Computed values

Calculations on YAlO3 in P3m1 (-1% biaxial strain in the (0001) plane) with GAM yield a strain-induced change in total energy of 2.522 meV per atom and an avg. in-plane stress (+ = tension) of -3.119 GPa. With PET-OMat-S+D3(BJ) (machine-learned potential), we obtain for GaAl3BP5 in R3m (+2% biaxial strain in the (0001) plane) a strain-induced change in total energy of 8.823 meV per atom and an avg. in-plane stress (+ = tension) of 3.739 GPa. Calculations on GaBr2I in P6_3/mmc (-0.5% biaxial strain in the (11-20) plane) with DFT (LDA) (remark: doubtful: it relaxed to a cell whose proportions differ from the given one's by over 8%) yield a strain-induced change in total energy of 0.169 meV per atom and an avg. in-plane stress (+ = tension) of -0.143 GPa. With PET-OMAD-S+D3(BJ) (machine-learned potential), we obtain for AuIrS2 in R-3m (-1% uniaxial strain along [0001]) a strain-induced change in total energy of 1.497 meV per atom and a uniaxial tensile stress (negative in compression) of -2.607 GPa. Calculations on potassium metaniobate in Amm2 (-1.6% biaxial strain in the (010) plane) with DFT-PBEsol yield a strain-induced change in total energy of 7.197 meV per atom and an avg. in-plane stress (+ = tension) of -5.743 GPa. With LAK, we obtain for tricopper nitride in Pm-3m (+2.25% biaxial strain in the (001) plane) a strain-induced change in total energy of 8.034 meV per atom and an avg. in-plane stress (+ = tension) of 4.578 GPa. With PET-OMat-S (machine-learned potential), we obtain for InGaPSb in P3m1 (-1% biaxial strain in the (0001) plane) a strain-induced change in total energy of 1.281 meV per atom and an avg. in-plane stress (+ = tension) of -0.709 GPa. With PET-OMat-S (machine-learned potential), we obtain for anatase-type ZrO2 in I41/amd (+2.4% biaxial strain in the (110) plane, other dimensions held) a strain-induced change in total energy of 17.96 meV per atom and an avg. in-plane stress (+ = tension) of 7.870 GPa. With DFT-r2SCAN, we obtain for TiSi3C4 in P3m1 (+1.6% uniaxial strain along [1-100]) a strain-induced change in total energy of 3.394 meV per atom and a uniaxial tensile stress (negative in compression) of 6.271 GPa. With PET-OMat-S (machine-learned potential), we obtain for Si2GeSn in Fmm2 (+0.5% uniaxial strain along [001]) a strain-induced change in total energy of 0.070 meV per atom and a uniaxial tensile stress (negative in compression) of 0.274 GPa. Calculations on TaCr2 in Fd-3m (+2.25% biaxial strain in the (111) plane) with PET-OMat-S (machine-learned potential) yield a strain-induced change in total energy of 14.13 meV per atom and an avg. in-plane stress (+ = tension) of 7.141 GPa. With r2SCAN+D3(BJ)+SOC, we obtain for Sc3In3Ga2N8 in P2/m (-2.4% biaxial strain in the (010) plane) a strain-induced change in total energy of 18.33 meV per atom and an avg. in-plane stress (+ = tension) of -11.22 GPa. With DFT-r2SCAN, we obtain for TlSe-type InGaTe2 in I4/mcm (+1% biaxial strain in the (110) plane) a strain-induced change in total energy of 1.072 meV per atom and an avg. in-plane stress (+ = tension) of 0.548 GPa. With DFT-PBEsol, we obtain for InAuNiSn in P3m1 (+0.75% biaxial strain in the (11-20) plane) (remark: doubtful) a strain-induced change in total energy of 0.884 meV per atom. With DFT-PBEsol, we obtain for Zn3CdSSe2Te in P1 (+1.6% uniaxial strain along [001]) a strain-induced change in total energy of 1.275 meV per atom and a uniaxial tensile stress (negative in compression) of 1.067 GPa. Calculations on LaNiBi in F-43m (+3.6% shear strain between [001] and [110]) with DFT-PBEsol yield a strain-induced change in total energy of 2.777 meV per atom and a shear stress component of 1.013 GPa. Calculations on CsHF in C2/m (+1.5% uniaxial strain along [100]) with DFT-PBEsol yield a strain-induced change in total energy of 0.568 meV per atom and a uniaxial tensile stress (negative in compression) of 0.511 GPa. With DFT (LDA), we obtain for LaPtSbO6 in P312 (+1.6% biaxial strain in the (0001) plane) a strain-induced change in total energy of 5.266 meV per atom and an avg. in-plane stress (+ = tension) of 4.017 GPa. With DFT-r2SCAN, we obtain for Mg2ScTaO6 in R3 (-0.75% biaxial strain in the (0001) plane) a strain-induced change in total energy of 1.431 meV per atom and an avg. in-plane stress (+ = tension) of -2.809 GPa. Calculations on copper(I) tetracyanoborate in P-43m (-0.8% biaxial strain in the (001) plane) with DFT-r2SCAN yield a strain-induced change in total energy of 0.152 meV per atom and an avg. in-plane stress (+ = tension) of -0.194 GPa. Calculations on manganese monotelluride in Cmc2_1 (+2.4% uniaxial strain along [100], other dimensions held) with MACE-MPA-0 (machine-learned potential) (remark: doubtful) yield a strain-induced change in total energy of 3.118 meV per atom and a uniaxial tensile stress (negative in compression) of 1.280 GPa. With PET-MAD-S 1.6 (machine-learned potential), we obtain for platinum (+3% uniaxial strain along [111], other dimensions held) a strain-induced change in total energy of 10.53 meV per atom and a uniaxial tensile stress (negative in compression) of 6.991 GPa. Calculations on dihafnium sulfide in P6_3/mmc (+1.2% biaxial strain in the (10-10) plane) with DFT-PBEsol yield a strain-induced change in total energy of 4.420 meV per atom and an avg. in-plane stress (+ = tension) of 3.010 GPa. Calculations on trinickel silicide in Pm-3m (+6.75% shear strain between [110] and [001]) with MACE-MPA-0 (machine-learned potential) yield a strain-induced change in total energy of 20.04 meV per atom and a shear stress component of 8.771 GPa.